A free-standing (110) slab, 3.95 nm thick, of Ir [Fm$\bar{3}$m] (29-atomic-layer film with current flowing along [001] at 300 K) was studied in PBEsol on rescaled r2SCAN geometries (remark: not checked against measurements; a lower magnetic state may have been missed), where its ballistic conductance per width equals 67.8 G₀/nm, its ballistic conductance per cross-sectional area equals 1.34 ×10¹⁵ S/m², its ratio to the bulk's ballistic conductance per area equals 0.649 and its ratio to the bulk's conductivity (at the same constant relaxation time) equals 0.428. the aqueous MoO$_2$(OH)-OMoO$_2$OH + H$_3$PO$_4$ reaction (Mo–O cleavage, MoO$_3$ cluster model) (1 further explicit water, etchant at 1 mol/L, an alternative to the lowest path found, a path on which the metal first binds the new group) was studied in LC-ωPBE-D3(BJ)/SMD//B3LYP-D4 (remark: this method missed its lab check; the metal has fewer neighbors than in many solids, so may react far more easily than its film; the metal may hold too few waters; ωB97M-V's barriers on metals are below measured ones; forms with a further bridge, which can be much lower, were left out), where its Gibbs energy barrier at 25 °C (largest rise from the reactants or any minimum reached first) equals 43.2 kJ/mol. Within harmonic transition-state theory on RPBE//rev-vdW-DF2, the reaction Ta(NH3)Cp2* → TaCp2* + NH3* on N-terminated ε-TaN(10-11) is found to have a log10 of the forward rate constant in s⁻¹ (200 °C) of 10.6, a log10 of the forward rate constant in s⁻¹ (300 °C) of 11.3, a log10 of the forward rate constant in s⁻¹ (400 °C) of 11.8 and a log10 of the backward rate constant in s⁻¹ (300 °C, per site at unit coverages) of -3.8. Within GGA-PBEsol, a CuInP2S6-type monolayer of CuBiP2S6 at the transition state of uniform reversal with its dipole like the polar form's (the polar form is taken with its dipole pointing up, in an applied vertical field D/ε0, positive upward, atoms held fixed) (remark: not checked against measurements) is found to have an energy relative to its polar form at 2 V/nm of 169.90 meV per 10-atom cell. Vanadium at the silicon position in IrSi [Pnma] (chemical-potential range limited by precipitation of the pure elements or by vacancies forming spontaneously, without other compounds as competing phases) was studied in RPBE on r2SCAN geometries (remark: not checked against measurements), where its solution energy (Ir-rich, V from bulk V) equals -0.09 eV and its solution energy (Si-rich, V from bulk V) equals 1.24 eV. A Zn atom (bonded to 4 O; to 3 O without the defect; 3.94 Å from the defect) at an O vacancy with one H 3.9 Å away (charge -1; as H on metal; the missing O was bonded to 3 Ga; the metals nearest to the vacant site are Ga at 1.3 Å, Ga at 1.5 Å, Zn at 1.8 Å, Zn at 3.2 Å and Zn at 3.3 Å) in amorphous gallium-zinc oxide (1:1 Ga:Zn) was studied in r²SCAN (remark: not checked against measurements; a learned potential made the glass; metals trap two of the electrons; without the cell's charged background, about 0.2 eV higher per unit of positive charge; with the core hole its sign may differ), where its initial-state Zn 1s binding-energy shift (relative to its element's mean in the defect-free film) equals -0.24 eV and its initial-state Zn 1s binding-energy shift (relative to the same atom without the defect) equals -0.71 eV. an ordinary Si-Si bond with 2 additional hydrogen atoms close to the interface between SiO$_2$ and Si$_{0.75}$Ge$_{0.25}$(001) coherently strained to Si (1.5 angstroms inside the Si$_{0.75}$Ge$_{0.25}$ from interface 1) was studied in HISS (remark: one site in one model; one charge is only metastable; includes a wider rearrangement of the stack; its depth differs with its charge; the same calculation in HSE06 missed its lab check), where its transition level above valence band of Si0.75Ge0.25 (+1/0) equals -0.11 eV. Within rev-vdW-DF2, the band of the C-C stretch of CH2 bonded to C and Si (mixed with the C-C stretch of CH3 bonded to C; rock of CH3 bonded to C; one mode per cell) at the reacting site after the step O-H* + O-Si(nPr)Cl2* → (O)2Si(nPr)Cl* + HCl (earlier: Si(nPr)Cl3 binds at O-H and loses Cl as HCl) on amorphous SiO$_2$ surface carrying 4.1 × 10¹⁴ OH/cm² (in-plane cell area of 1.5 nm²) (remark: such values missed their lab check in r2SCAN+rVV10; one small patch, and a learned potential made the glass; the product may have lower forms) is found to have a harmonic wavenumber of 893 cm-1. outward hopping of F atoms at the stepped (321) facet of Mo (subsurface (up to 2.15 Å deep) → surface, most stable site of each, for the weakest-bound F at 10.8 atoms/nm² (6/cell), others still adsorbed) was studied in r2SCAN+rVV10 + harmonic transition-state theory on rescaled rev-vdW-DF2 geometries and vibrations (remark: not checked against measurements; a lower route may have been missed), where its log10 of the rate constant in s⁻¹ (200 °C) equals 9.2, its log10 of the rate constant in s⁻¹ (300 °C) equals 9.8 and its log10 of the rate constant in s⁻¹ (400 °C) equals 10.3. The band of the antisymmetric C-H stretch of CH2 bonded to two C (mixed with the antisymmetric C-H stretch of CH2 bonded to C and Si; one mode per cell) at the reacting site after the step O-H* + Si(nPr)Cl3 → O-Si(nPr)Cl2* + HCl on hydroxylated ($\bar{1}$11)-oriented monoclinic HfO$_2$ surface with 2.3 × 10¹⁴ terminal and 2.3 × 10¹⁴ bridging OH per cm² (in-plane cell area of 1.3 nm²) was studied in r2SCAN+rVV10 (remark: such values missed their lab check in r2SCAN+rVV10; the product may have lower forms), where its harmonic wavenumber equals 3041 cm-1, its anharmonic wavenumber (Morse estimate) equals 2911 cm-1 and its harmonic wavenumber with D in place of H equals 2253 cm-1. Zn2SnO4 (P4122) with Mo on 12.5% of the Zn sites (3.1×10²¹ cm⁻³) (periodic array of neutral dopants, site beside 6 O, at the undoped r2SCAN lattice, no spin-orbit coupling) was studied in TASK on r2SCAN geometries (remark: the same calculation in HSE06 missed its lab check), where its optical effective mass of the electrons equals 0.701 m_e and its unscreened plasma energy equals 2.46 eV. a single Zn adatom at an A step (with a square microfacet) of Ru(0001) was studied in GGA-PBEsol, where its distance to the nearest Ru atom (at the step's foot) equals 2.57 Å, its Bader charge (at the step's foot) equals 0.21 e and its magnitude of its Hirshfeld spin moment (at the step's foot) equals 0.00 μB. The etch step SF6(g) → 4 F (each on 1 Si) + SF2 (on 1 C) (SF6 breaking its S-F bond) on clean 4H-SiC(11$\bar{2}$0) (surface area of 1.07 nm² per cell) was studied in r2SCAN+rVV10 (remark: not checked against measurements), where its adsorption energy before reaction (negative if bound) equals -0.30 eV. Within LAK on r2SCAN geometries, a Ga atom (bonded to 4 O at 1.81 to 1.87 Å) (the 3rd highest in coupling of 3 such) in amorphous mixed oxide of indium, gallium and zinc in the atomic proportions 1:4:1 (undefected host, quenched structure no. 6) (remark: such values missed their lab check; a learned potential made the glass) is found to have a quadrupole coupling C_Q of ⁷¹Ga of -12.3 MHz. Within r2SCAN+rVV10, polar o-ZrO$_2$ co-doped on the cation sublattice with Y (12.5%) and W (6.25%) (σ = 0, Zr$_{26}$Y$_4$W$_2$O$_{64}$ SQS (one configuration), homogeneous P reversal through P4_2/nmc) (remark: not checked against measurements; the tetragonal structure is distorted) is found to have an energy of the reversed state relative to the start, with the dopants left in place of -0.4 meV per formula unit and a spontaneous polarization (half the charge switched along c) of 48.9 μC/cm². H transfer to the surface (Si$_2$H$_6$* → SiH$_3$SiH$_2$* + H*) on the Si-terminated (112) slab of tetragonal WSi$_2$ with a preadsorbed O layer of 12.9 atoms nm⁻² (in-plane cell area 1.24 nm²) was studied in RPBE//rev-vdW-DF2 (remark: the surface itself rearranges; may include a further rebuilding of the surface), where its reverse activation barrier from the separately adsorbed products equals 1.41 eV and its energy of the transition state relative to the gas-phase reactant equals 1.55 eV.